DFT results

According to r²SCAN, NaVO2(OH)2 [Fdd2] has an average volume per atom of 11.0 Å^3/atom.
At the r²SCAN level, PrPtGeSi$_{2}$ [Imm2] shows a crystal density of 8.24 g/cc, a signed distance to the hull of all other phases (positive above) of 86 meV atom⁻¹ and a Fermi-level density of states of 0.26 per eV per atom.
At the r²SCAN level, AlHF$_{2}$ [Cc] shows a crystal density of 2.70 g/cc, a signed distance to the hull of all other phases (positive above) of 34 meV atom⁻¹ and a cohesive energy (E$_{coh}$) of 4.49 eV per atom.
According to r²SCAN, wurtzite BeSe [P6$_{3}$mc] has an average volume per atom of 17.2 Å^3/atom.
At the r²SCAN level, Cu$_{8}$Sn$_{2}$S$_{9}$ [P1] shows a formation energy of -0.37 eV per atom.
At the VASP (PBEsol) level, GaP with 40% GaAs, doped with 10^18.8 cm⁻³ Mg, grown at 1000 °C with anion share 0.77 and 10^−4 bar of hydrogen, annealed at 600 °C shows a log10 of the free hole concentration p in cm⁻³ of 18.80, a log₁₀ solid solubility (cm⁻³) of 19.65 and a dopant supersaturation of -0.319 eV.
At the DFT code (PBE-D4) level, ZIF-type Zn MOF with linker position 2 occupied by F and both 4 and 5 by N shows a refractive index n of 1.237, a low-frequency dielectric constant of 1.96 and a ρ$_{calc}$ of 0.937 g/cc.
At the DFT code (r²SCAN) level, Sb in −2% strained Ge(001) in the presence of As (Δμ = −0.3 eV) shows a γ$_{surf}$ of 0.632 J/m², a clearing threshold in Δμ of -0.717 eV, an averaged surface stress of 1.70 N/m, an absolute chemical potential offset from the nearest phase boundary of 0.42 eV and a seg. energy of -1.67 eV.